Computed values

Formula & Symmetry & System & Method & Remark & Result \\
\hline
nitrided SiO2 on Si(001) & - & O atom (bonded to 2 Si at 1.64 Å with an angle of 134°; 2.7 Å from the defect's centre; 0.2 Å into the amorphous SiO2 from the interface) at a regular Si-Si bond with added H (charge +1; 1.2 Å into the Si from the interface) in a stack & HSE06 ΔSCF & atoms' shifts narrowly missed their lab check; one small model of the interface & oxygen 1s binding energy minus its average over the interior of the amorphous SiO$_2$ lacking the defect 0.03 eV \\
m-HfO$_2$ & - & N$_\text{O}$–N$_\text{O}$ center, charge +1, spin 1/2, on the O site with 3 Hf at a mean 2.08 Å and the O site with 3 Hf at a mean 2.08 Å, about C1 symmetry, nucleus: N with 1 N at 1.36 Å and 2 Hf at 2.10 to 2.19 Å, part of the defect and with the most spin & PBEsol on HSE06 geometries & - & isotropic ¹⁴N hfcc 15.3 MHz; axial part b of the ¹⁴N hyperfine interaction (A∥ = a$_{iso}$ + 2b) 26.4 MHz; ¹⁴N nuclear quadrupole coupling constant -4.21 MHz; Voronoi spin population of the atom 0.537 electrons \\
a-InGaZnO$_4$ & - & O atom (bonded to 2 In, 1 Ga and 1 Zn; 3.87 Å from the defect) at interstitial H (charge +1; as a hydroxyl; nearest metals Zn at 2.5 Å, In at 2.6 Å, Ga at 3.0 Å, In at 3.0 Å and In at 3.2 Å) & HSE06 on r2SCAN geometries & such values missed their lab check; a learned potential made the glass; includes a lasting rearrangement of the glass & ¹⁷O NMR quadrupolar coupling parameter C_Q -3.17 MHz \\
rhombohedral LaAlO$_3$ & R$\bar{3}$c, #167 & point defect H$_\text{i}$, charge +1 & DFT-r2SCAN & - & Bader effective charge of an individual O atom at a distance of 2.6 Å from the defect center -1.56 e; Bader effective charge of an individual O atom at a distance of 2.7 Å from the defect center -1.56 e; Bader effective charge of an individual O atom at a distance of 2.9 Å from the defect center -1.56 e; Bader effective charge of an individual O atom at a distance of 3.0 Å from the defect center -1.56 e; ⟨q$_{Bader}$⟩ over 2 O atoms at 3.2 Å from the defect centre -1.56 e; ⟨q$_{Bader}$⟩ over 2 La atoms at 3.3 Å from the defect centre 2.17 e \\
single W atom on suspended pristine single-layer h-BN, 4% biaxial tension applied & - & - & HSE06+rVV10 on r2SCAN+rVV10 geometries & not checked against measurements; assumes that the spin changes freely & through-plane migration barrier across the sheet from the landing site 3.31 eV \\
amorphous In-Zn oxide (In:Zn = 1:2) & - & O atom (bonded to 2 In and 2 Zn; 1.49 Å from the defect) at interstitial H (charge +1; as a hydroxyl; nearest metals Zn at 2.4 Å, Zn at 2.6 Å, Zn at 2.6 Å, Zn at 2.6 Å and Zn at 2.7 Å) & DFT-r2SCAN & such values missed their lab check; a learned potential made the glass; the structure isn't a minimum in HSE06 & ¹⁷O NMR quadrupolar coupling parameter C_Q 4.29 MHz; quadrupolar asymmetry parameter η$_Q$ 0.64 \\
amorphous Al$_2$O$_3$ surface with an OH density of 7.2 nm⁻² & - & reaction O-H* + Ru(tmm)(CO)3 → O-Ru(CO)3(tmm·H)* (Ru(tmm)(CO)3 = tricarbonyl(trimethylenemethane)ruthenium) at a full inhibitor layer of acetic acid (bound by AcOH + OH* → C2H3O2* + H2O; 5.4 per nm²), 1.11 nm² cell & rev-vdW-DF2//r2SCAN+rVV10 & not checked against measurements; a surface atom is drawn up, over an unknown barrier; from a constrained structure, not a true saddle; one patch of a glass that a learned potential made; the reference layer relaxed to a lower form; the slab has a lower form & ΔE‡ relative to the separated reactants 3.57 eV; activation barrier from the adsorbed state 4.00 eV; transition-state destabilization by the inhibitor (positive if raised), inhibited minus uninhibited surface at their respective best sites 2.88 eV \\
interstitial vanadium inside the layer in free-standing monolayer 2H-MoSe2 & - & - & r2SCAN+rVV10 with spin–orbit coupling & such values missed their lab check & (+1/0) donor level above the valence band 0.76 eV; donor ionization energy (+1/0) 0.70 eV; (+1/0) charge transition level relative to the vacuum level -4.72 eV; acceptor ionization energy (0/-1) 1.58 eV; (0/-1) acceptor level below the conduction band -0.11 eV; (0/-1) charge transition level relative to the vacuum level -3.90 eV \\
amorphous multicomponent oxide with In, Ga and Zn cations in a mole ratio of 1:3:2 & - & Ga atom (bonded to 4 O; 2.30 Å from the defect) at an O vacancy holding one H (charge -1; as H on metal; the missing O was bonded to 2 Ga and 1 Zn; nearest metals Zn at 1.2 Å, Ga at 1.8 Å, Ga at 2.2 Å, Zn at 3.1 Å and Zn at 3.6 Å) & HSE06 on r2SCAN geometries & such values missed their lab check; a learned potential made the glass; metals trap two of the electrons, and in HSE06 such forms are almost never as stable as charge +1; includes a lasting rearrangement of the glass & ⁷¹Ga quadrupole coupling C_Q (eQV_zz/h) 14.5 MHz \\
monoclinic ZrO$_2$ & - & point defect N$_\text{i}$, charge +3, C1 symmetry, local vibrational mode: the highest of 3, mainly a stretch of O-N & PBEsol at r2SCAN's lattice & its lab check passed, but had no case like this & harmonic frequency ω 1258 cm-1 \\
In–Te pair (neutral atoms, isolated) & - & lowest electronic state found, relative to the separate atoms & scalar-relativistic CCSD(T) & not checked against measurements; less sure, as one determinant describes the pair poorly & pair potential V(r) at r = 0.8 Å 731.6 eV \\
an isolated pair of neutral Si and P atoms & - & lowest electronic state found, the interaction energy over the bare nuclei's repulsion & scalar-relativistic r2SCAN & not checked against measurements & screening function at an interatomic distance of 0.9 Å 0.0248; screening function at an interatomic distance of 1 Å 0.0187; screening function at an interatomic distance of 1.1 Å 0.0138; screening function at an interatomic distance of 1.2 Å 0.00965; screening function at an interatomic distance of 1.3 Å 0.00621; screening function at an interatomic distance of 1.4 Å 0.00346 \\